Computed values

freestanding Hf0.5Zr0.5O2 membrane with (001) faces and 6 cation layers, derived from the monoclinic P21/c polymorph, Hf and Zr in alternate planes, 2×1 cell, bare, doped with 2 Sm for Hf and 1 O vacancy per 53 Å² cell, dopants in the outermost cation layer at the face with the lower vacuum level before doping
functional: PBEsol on r²SCAN+rVV10 geometries
remark: not checked against measurements
solution energy of Sm taking up bixbyite Sm2O3 and giving off monoclinic HfO2: -0.369 eV per Sm
doping-induced shift in the vacuum-level offset (high-E_vac side minus low-E_vac side, as assigned before doping): 1.39 eV